Simulation summary

* baddeleyite-type hafnium dioxide, nearest-neighbor Cu_i–Mg_Hf pair, charge 0, spin 1/2, about C1 symmetry, nucleus: O with 1 Cu at 1.95 Å and 3 Hf at 2.14 to 2.22 Å, 1.95 Å from the atom with the most spin: HSE06 isotropic part of the ¹⁷O hyperfine tensor -40.2 MHz, ¹⁷O anisotropic hfi parameter (A∥ − a)/2 -14.8 MHz, ¹⁷O quadrupole coupling constant -2.98 MHz, η 0.85, atomic spin population (Voronoi partitioning) 0.080 electrons, N_s↑ − N_s↓ in the atom's PAW sphere 0.005 electrons
* α-aluminium oxide, nearest-neighbor La_Al–C_Al pair, charge 0, spin 1/2, about C1 symmetry, nucleus: O with 1 C at 1.34 Å and 2 Al at 1.90 to 2.05 Å, 1.34 Å from the atom with the most spin: r2SCAN on HSE06 geometries (remark: in a test radical the isotropic part was over 25% off the all-electron value) isotropic part of the ¹⁷O hyperfine tensor -43.3 MHz, ¹⁷O anisotropic hfi parameter (A∥ − a)/2 -13.6 MHz
* monoclinic zirconium oxide (P21/c), nearest-neighbor Mg_Zr–F_O pair, charge 0, spin 1/2, on the O site with 3 Zr at a mean 2.09 Å, about C1 symmetry, nucleus: O with 3 Zr at 2.03 to 2.18 Å, 2.91 Å from the atom with the most spin: HSE06 (remark: this charge is never the stable one) isotropic part of the ¹⁷O hyperfine tensor -4.21 MHz, ¹⁷O anisotropic hfi parameter (A∥ − a)/2 -4.68 MHz, ¹⁷O quadrupole coupling constant -0.92 MHz, η 0.55, atomic spin population (Voronoi partitioning) 0.025 electrons, N_s↑ − N_s↓ in the atom's PAW sphere 0.001 electrons